Simulation summary

Within DFT-r2SCAN, Ca$_2$Au$_2$Pb in P4/mbm, tetragonal is found to have a ΔE$_f$ of -0.8 eV/atom.

Cd3ZnS4 in I-42m was studied in r²SCAN+rVV10, where its G-modulus equals 20 GPa and its Young's modulus E equals 54 GPa.

Within DFT-r2SCAN, the (010) face of MnFe$_8$Rh$_3$ in Pmmm, orthorhombic is found to have a surface energy of 2.3 J m⁻².

HfTe in P-6m2 was studied in r²SCAN+rVV10, where its spectral width of the hyperbolic region equals 0.00 eV, its CIE 1976 a,b chroma equals 3, its perceptual lightness L* equals 72, its a* (redness/greenness) equals 2, its yellowness (b*) equals -2 and its solar absorptance of a flat surface equals 52 %.

Zr$_2$NbC$_3$ in P6$_3$/mmc, hexagonal was studied in DFT-r2SCAN, where its total magnetic moment per atom equals 0.0 Bohr magnetons per atom.

ZnCo$_2$Se$_4$ in Fd$\bar{3}$m, cubic (temperature: 600, bands: hse06, carriers: electrons, doping: 19) was studied in r²SCAN's bands fitted to HSE06's (with spin-orbit coupling), where its energy gap E$_g$ of the band structure used, at the HSE06+SOC level equals 0.89 eV.

Fe$_2$Pd in Immm, orthorhombic was studied in DFT-r2SCAN, where its crystal density equals 9.12 g/cm^3, its ΔE vs. competing phases equals 41 meV atom⁻¹, its cohesive energy equals 4.52 eV/atom and its density of states at the Fermi level equals 0.65 per eV per atom.

ScAl$_3$Se$_6$ in P622, hexagonal was studied in a learned potential, at 300 K with vibrations, on a structure that the potential relaxed and DFT didn't, where its volume at 300 K from a machine-learned potential including vibrational effects equals 32.65 Å³ per atom.

antimony arsenide in P6$_3$mc, hexagonal was studied in DFT-r2SCAN, where its total magnetic moment per atom equals 0.0 Bohr magnetons per atom.

Within DFT-r2SCAN, the (0001) face of Cs$_2$PbF$_6$ in P$\bar{3}$m1, trigonal is found to have a VBM depth below vacuum of 8.3 eV.

Within DFT-r2SCAN, the (101) surface of BaPt2S3 in P41212 (remark: may be polar) is found to have a surface energy of 0.8 J m⁻².

Within r²SCAN+U, Er$_2$VO$_5$ in Pnma, orthorhombic (remark: 4f moments left out) is found to have a total magnetic moment per atom of 0.0 Bohr magnetons per atom.